First-principles data

compound & space group & system & functional & result \\
\hline
RuWO5 & Amm2 & - & TM & density of states within about 0.2 eV of the Fermi energy 0.246 states/eV per atom \\
TbPt2In(10-10) surface & P63/mmc & 3.9 Å film & PET-OMat-S (machine-learned potential) & specific surface energy 1.5 J m-2 \\